Computed values

| Formula | Space group | Case | Method | Remark | Result |
|---|---|---|---|---|---|
| LaPdGa6 | P4/mmm | - | r²SCAN | - | 11 component of the elastic stiffness tensor in Voigt notation 126 GPa; 12 component of the elastic stiffness tensor in Voigt notation 58.5 GPa; 13 component of the elastic stiffness tensor in Voigt notation 68.1 GPa; 33 component of the elastic stiffness tensor in Voigt notation 147 GPa; 44 component of the elastic stiffness tensor in Voigt notation 31.3 GPa; 66 component of the elastic stiffness tensor in Voigt notation 20.8 GPa |
| MgZn2(AsO4)2 | P21/c | - | r²SCAN | - | electric field gradient (EFG) V_zz at magnesium nuclei -1.38 ×10²¹ V/m²; η of the EFG at Mg 0.29; abs(C_Q) for Mg 6.63 MHz; highest ν_NQR(Mg) 1.96 MHz; electric field gradient (EFG) V_zz at zinc nuclei 3.88 ×10²¹ V/m²; η of the EFG at Zn 0.64 |
| AlTa(PO4)2(SO4) | Cc | - | r²SCAN | - | number of electrons in occupied 3p states per S atom 1.2; occupied S 3p band center relative to the valence band maximum -7.19 eV; number of electrons in occupied 2p states per O atom 5.0; occupied O 2p band center relative to the valence band maximum -3.31 eV |
| GdAg2CrO4 | P-3m1 | - | r2SCAN+U | - | electric field gradient (EFG) V_zz at silver nuclei -19.5 ×10²¹ V/m²; η of the EFG at Ag 0.00; electric field gradient (EFG) V_zz at gadolinium nuclei 4.39 ×10²¹ V/m²; η of the EFG at Gd 0.00; abs(C_Q) for Gd 135 MHz; highest ν_NQR(Gd) 67.4 MHz |
| Zr3CoNi | C2/m | - | r²SCAN | - | electric field gradient (EFG) V_zz at cobalt nuclei -3.57 ×10²¹ V/m²; η of the EFG at Co 0.49; abs(C_Q) for Co 36.3 MHz; highest ν_NQR(Co) 7.58 MHz; electric field gradient (EFG) V_zz at nickel nuclei -2.17 ×10²¹ V/m²; η of the EFG at Ni 0.11 |
| CaLaAgTe2Se | Cmcm | - | r2SCAN+rVV10 | - | 44 component of the elastic stiffness tensor in Voigt notation 10.5 GPa; 55 component of the elastic stiffness tensor in Voigt notation 21.1 GPa; 66 component of the elastic stiffness tensor in Voigt notation 28.5 GPa |
| YbPdIn4 | Cmcm | - | r²SCAN | metallic, and in good metals electrons carry most of the heat | bulk/shear modulus ratio 2.46; longitudinal wave velocity 3.40 km s⁻¹; v_t 1.74 km s⁻¹; average sound velocity 1.95 km s⁻¹; Θ_D 204 K; minimum phonon thermal conductivity 0.47 W m⁻¹ K⁻¹ |
| Zr4Ru3Ir | Pmmm | 99Ru Mössbauer spectrum | r²SCAN | - | average isomer shift relative to Ru metal -0.07 mm/s |